Simulation summary

Within r²SCAN, Ga1 In1 Mg1 Sn1 (space group F4̄3m) is found to have an absorptive part of the interband relative permittivity at 3 eV of 5.4 and an absorptive part of the interband relative permittivity at 5 eV of 0.95.

Pt2InSi2 (space group C2/m) was studied in r²SCAN, where its absorptive part of the interband relative permittivity at 0.5 eV equals 17, its absorptive part of the interband relative permittivity at 0.75 eV equals 24, its absorptive part of the interband relative permittivity at 1 eV equals 18, its absorptive part of the interband relative permittivity at 1.25 eV equals 16, its absorptive part of the interband relative permittivity at 1.5 eV equals 15 and its absorptive part of the interband relative permittivity at 2 eV equals 19.

Fe3 Li2 O8 Pt1 (space group R3̄m) was studied in r2SCAN+U, where its absorptive part of the interband relative permittivity at 3 eV equals 2.0 and its absorptive part of the interband relative permittivity at 5 eV equals 6.8.

As2 Ni6 P4 Sr3 (space group Immm) was studied in r²SCAN, where its absorptive part of the interband relative permittivity at 3 eV equals 5.4 and its absorptive part of the interband relative permittivity at 5 eV equals 6.7.

Within r²SCAN, Ag2 Au1 In1 (space group I4̄m2) is found to have an absorptive part of the interband relative permittivity at 3 eV of 7.5 and an absorptive part of the interband relative permittivity at 5 eV of 3.5.

As10 Te3 (space group R3̄m) was studied in r2SCAN+rVV10, where its absorptive part of the interband relative permittivity at 3 eV equals 23 and its absorptive part of the interband relative permittivity at 5 eV equals 6.1.

Within r²SCAN, La4Zn3Al (space group R-3m) is found to have an absorptive part of the interband relative permittivity at 0.5 eV of 32, an absorptive part of the interband relative permittivity at 0.75 eV of 23, an absorptive part of the interband relative permittivity at 1 eV of 31, an absorptive part of the interband relative permittivity at 1.25 eV of 38, an absorptive part of the interband relative permittivity at 1.5 eV of 31 and an absorptive part of the interband relative permittivity at 2 eV of 22.

Within r²SCAN, In7Sb (space group Fm-3m) is found to have an absorptive part of the interband relative permittivity at 3 eV of 7.4 and an absorptive part of the interband relative permittivity at 5 eV of 1.3.

Within r²SCAN, In3 Ru1 Y1 (space group Pm3̄m) is found to have an absorptive part of the interband relative permittivity at 3 eV of 15 and an absorptive part of the interband relative permittivity at 5 eV of 8.7.

Within r²SCAN, In5 Ir1 Rh4 (space group P4/mmm) is found to have an absorptive part of the interband relative permittivity at 3 eV of 11 and an absorptive part of the interband relative permittivity at 5 eV of 8.6.

Co1 La4 Mg3 (space group P4/mmm) was studied in r²SCAN, where its absorptive part of the interband relative permittivity at 0.5 eV equals 66, its absorptive part of the interband relative permittivity at 0.75 eV equals 40, its absorptive part of the interband relative permittivity at 1 eV equals 34, its absorptive part of the interband relative permittivity at 1.25 eV equals 27, its absorptive part of the interband relative permittivity at 1.5 eV equals 23 and its absorptive part of the interband relative permittivity at 2 eV equals 19.

Within r²SCAN, Mg4 Pd2 Sr1 (space group P4₂/mnm) is found to have an absorptive part of the interband relative permittivity at 3 eV of 6.3 and an absorptive part of the interband relative permittivity at 5 eV of 2.4.

Within r²SCAN, C1 S3 Se4 Y8 (space group R3̄m) is found to have an absorptive part of the interband relative permittivity at 0.5 eV of 50, an absorptive part of the interband relative permittivity at 0.75 eV of 28, an absorptive part of the interband relative permittivity at 1 eV of 19, an absorptive part of the interband relative permittivity at 1.25 eV of 16, an absorptive part of the interband relative permittivity at 1.5 eV of 13 and an absorptive part of the interband relative permittivity at 2 eV of 4.6.

Within r²SCAN, Zr4CuAu (space group P4/mmm) is found to have an absorptive part of the interband relative permittivity at 3 eV of 13 and an absorptive part of the interband relative permittivity at 5 eV of 9.2.

Within r²SCAN, Ag3 Hf3 S8 (space group R3̄m) is found to have an absorptive part of the interband relative permittivity at 0.5 eV of 8.7, an absorptive part of the interband relative permittivity at 0.75 eV of 2.5, an absorptive part of the interband relative permittivity at 1 eV of 2.3, an absorptive part of the interband relative permittivity at 1.25 eV of 2.6, an absorptive part of the interband relative permittivity at 1.5 eV of 2.2 and an absorptive part of the interband relative permittivity at 2 eV of 3.5.

Within r²SCAN, Cu2 Ni1 Pd1 (space group P4/mmm) is found to have an absorptive part of the interband relative permittivity at 3 eV of 10 and an absorptive part of the interband relative permittivity at 5 eV of 5.0.

Within r²SCAN, Al1 Au1 Ta1 (space group P4/nmm) is found to have an absorptive part of the interband relative permittivity at 3 eV of 13 and an absorptive part of the interband relative permittivity at 5 eV of 15.

Within r²SCAN, Al6 Au3 Sr2 (space group P6̄2m) is found to have an absorptive part of the interband relative permittivity at 0.5 eV of 67, an absorptive part of the interband relative permittivity at 0.75 eV of 75, an absorptive part of the interband relative permittivity at 1 eV of 59, an absorptive part of the interband relative permittivity at 1.25 eV of 32, an absorptive part of the interband relative permittivity at 1.5 eV of 21 and an absorptive part of the interband relative permittivity at 2 eV of 13.

MgRu2Ge (space group Cmcm) was studied in r²SCAN, where its absorptive part of the interband relative permittivity at 0.5 eV equals 45, its absorptive part of the interband relative permittivity at 0.75 eV equals 46, its absorptive part of the interband relative permittivity at 1 eV equals 25, its absorptive part of the interband relative permittivity at 1.25 eV equals 22, its absorptive part of the interband relative permittivity at 1.5 eV equals 25 and its absorptive part of the interband relative permittivity at 2 eV equals 19.

Al4 Zn2 Zr3 (space group C2/m) was studied in r²SCAN, where its absorptive part of the interband relative permittivity at 3 eV equals 15 and its absorptive part of the interband relative permittivity at 5 eV equals 12.

Ag1 Pd6 Zn1 (space group P4/mmm) was studied in r²SCAN, where its absorptive part of the interband relative permittivity at 3 eV equals 8.5 and its absorptive part of the interband relative permittivity at 5 eV equals 5.1.

Within r²SCAN, Ge12 In1 Ni4 Yb7 (space group P4/m) is found to have an absorptive part of the interband relative permittivity at 0.5 eV of 56, an absorptive part of the interband relative permittivity at 0.75 eV of 37, an absorptive part of the interband relative permittivity at 1 eV of 25, an absorptive part of the interband relative permittivity at 1.25 eV of 26, an absorptive part of the interband relative permittivity at 1.5 eV of 23 and an absorptive part of the interband relative permittivity at 2 eV of 21.

La2NCl (space group R-3m) was studied in r²SCAN, where its absorptive part of the interband relative permittivity at 3 eV equals 1.7 and its absorptive part of the interband relative permittivity at 5 eV equals 6.5.

Ag1 Au7 (space group Fm3̄m) was studied in r²SCAN, where its absorptive part of the interband relative permittivity at 0.5 eV equals 16, its absorptive part of the interband relative permittivity at 0.75 eV equals 4.2, its absorptive part of the interband relative permittivity at 1 eV equals 1.8, its absorptive part of the interband relative permittivity at 1.25 eV equals 0.92, its absorptive part of the interband relative permittivity at 1.5 eV equals 0.53 and its absorptive part of the interband relative permittivity at 2 eV equals 0.53.

Ag1 Ba2 Ir1 N1 (space group P4/mmm) was studied in r2SCAN+rVV10, where its absorptive part of the interband relative permittivity at 0.5 eV equals 4.7, its absorptive part of the interband relative permittivity at 0.75 eV equals 0.89, its absorptive part of the interband relative permittivity at 1 eV equals 6.4, its absorptive part of the interband relative permittivity at 1.25 eV equals 11, its absorptive part of the interband relative permittivity at 1.5 eV equals 20 and its absorptive part of the interband relative permittivity at 2 eV equals 11.

Cr4 Rh1 V5 (space group P4/mmm) was studied in r²SCAN, where its absorptive part of the interband relative permittivity at 3 eV equals 30 and its absorptive part of the interband relative permittivity at 5 eV equals 9.8.

Within r2SCAN+rVV10, Bi4 Ir1 (space group R3̄m) is found to have an absorptive part of the interband relative permittivity at 3 eV of 19 and an absorptive part of the interband relative permittivity at 5 eV of 10.

Ba2 Ni1 Pt3 Sb4 (space group P4̄m2) was studied in r²SCAN, where its absorptive part of the interband relative permittivity at 0.5 eV equals 40, its absorptive part of the interband relative permittivity at 0.75 eV equals 28, its absorptive part of the interband relative permittivity at 1 eV equals 29, its absorptive part of the interband relative permittivity at 1.25 eV equals 20, its absorptive part of the interband relative permittivity at 1.5 eV equals 12 and its absorptive part of the interband relative permittivity at 2 eV equals 11.

Fe5Sn (space group Cmmm) was studied in r²SCAN, where its absorptive part of the interband relative permittivity at 3 eV equals 11 and its absorptive part of the interband relative permittivity at 5 eV equals 6.2.

Within r²SCAN, Ca2 Mg1 Sn1 (space group P4/mmm) is found to have an absorptive part of the interband relative permittivity at 3 eV of 10 and an absorptive part of the interband relative permittivity at 5 eV of 4.0.

Within r²SCAN, Ca2Pd4GaSb3 (space group P-4m2) is found to have an absorptive part of the interband relative permittivity at 3 eV of 6.0 and an absorptive part of the interband relative permittivity at 5 eV of 6.4.

Cu3 Ti2 (space group P4/nmm) was studied in r²SCAN, where its absorptive part of the interband relative permittivity at 3 eV equals 13 and its absorptive part of the interband relative permittivity at 5 eV equals 10.